ThNi2Ir3(20-21) surface (No. 191), without spin polarization by r2SCAN => specific surface energy 2.33 J m⁻²
Al3SbTe3 (No. 25) by r²SCAN+D4 => theoretical density 4.43 g/cm³, energy relative to competing phases 11 meV per atom
BaCuSi (No. 198) by r²SCAN+rVV10 => theoretical density 5.33 g/cm³, energy relative to competing phases 21 meV per atom, cohesive energy E_c 4.09 eV per atom, density of states at the Fermi energy 0.45 per eV per atom
TaWTcC2N (Pmm2) by r2SCAN => theoretical density 13.42 g/cm³, energy relative to competing phases 77 meV per atom, cohesive energy E_c 7.49 eV per atom, density of states at the Fermi energy 0.24 per eV per atom
HfZrIr2Sb2 (No. 115) by r2SCAN => theoretical density 11.84 g/cm³, cohesive energy E_c 6.31 eV per atom
Y4Mg3Si2 (No. 10), N(i) by r2SCAN => interstitial nitrogen binding energy 3.70 eV, ΔV_rel(N_i) 0.2 Å^3, ΔM_tot of the cell on adding one N atom -0.87 μ_B
SrLa2AlThN3 (I4mm) by r2SCAN => bulk modulus B_0 54 GPa
CsTi2W5Si14N28 (Pm) by r2SCAN => theoretical density 4.84 g/cm³, energy relative to competing phases 34 meV per atom, cohesive energy E_c 6.14 eV per atom, density of states at the Fermi energy 0.11 per eV per atom
FeSi16C15 (P3m1) by r2SCAN => E_form -0.10 eV per atom
Ba2O(100) surface (No. 72) by r²SCAN+rVV10 => work function 2.52 eV
LuAlO3 perovskite(120) surface by r2SCAN => specific surface energy 1.91 J m⁻²
MgIn14TcO24 (No. 1) by r2SCAN => volume 12.8 Å³ per atom
Fe3Co (P4/mmm) by r2SCAN => maximum local magnetic moment 2.87 μ_B, saturation magnetic polarisation J_s 2.48 T, spin polarization ratio at the Fermi energy (absolute value) 18 %, E(lowest non-FM order) − E(FM) 220 meV per magnetic atom [lab value: Fe3Co (phase not stated): saturation magnetisation 2.504 T (298 K)]
SrMg2AlN3 (No. 61) by r2SCAN => volume 13.1 Å³ per atom
TaNbO5 (No. 5) by r2SCAN => volume 12.0 Å³ per atom
Cs3BiV2O8 (No. 164) by r2SCAN => bulk modulus B_0 47 GPa
Zr24Au10C12AsP (No. 11) by r2SCAN (remark: the magnetic order is undecided) => magnetic moment per atom 0.01 Bohr magnetons per atom
RhSF (P42/mmc) by r2SCAN => G-modulus 74 GPa, Young modulus 189 GPa
Bi3GaMo2O12 (P-4) by r2SCAN => bulk modulus B_0 64 GPa
CaCo7Al16O32 (No. 215), V(O)⁰, O-rich limit by r²SCAN+U => ΔE_f 6.59 eV
Rb2GeCl4 (No. 62) by r²SCAN+rVV10 => magnetic moment per atom 0.00 Bohr magnetons per atom
Ru3Ga2Al2 (No. 139) by r2SCAN => G-modulus 103 GPa, Young modulus 264 GPa
Mg17Cd12(100) surface (No. 217) by r2SCAN => specific surface energy 0.55 J m⁻²
Ac2TeS2 (P63/mmc) by r²SCAN+rVV10 => bulk modulus B_0 55 GPa
YPd4Cu6Au2(110) surface (No. 71) by r2SCAN => specific surface energy 1.44 J m⁻²
HfTe5 (No. 63) by r²SCAN+D4 => G-modulus 12 GPa, Young modulus 30 GPa
cubic BaTiO3 by r²SCAN+rVV10 => bulk modulus B_0 186 GPa [lab value: bulk modulus 200 GPa (cubic perovskite)]
InGa3Te4 (I422) by HSE06 => computed VBM–CBM gap 0.20 eV
MgAgAs-type DyPdSb by r²SCANh => volume 23.4 Å³ per atom
Cs4SnSe4 (No. 215) by HSE06 => computed VBM–CBM gap 2.72 eV
K3Ta8Te4Se6S6 (No. 187) by r2SCAN => volume 26.2 Å³ per atom
NiPt2Be3(11-20) surface (No. 164) by r2SCAN => specific surface energy 1.95 J m⁻²